With r2SCAN+U, we obtain for Ni5O8 [R-3m] a formation energy of -0.90 eV/atom.